Simulation summary

crystal	case	theory	remark	transition level above valence band of orthorhombic HfO2 (+1/-1) [eV]
O vacancy plus Cl close to the interface between orthorhombic-phase HfO2(100) and amorphous SiO2	0.3 Å from interface 1, on the orthorhombic HfO2 side	HISS	one site in one model; includes a wider rearrangement of the stack; the same calculation in HSE06 missed its lab check	5.17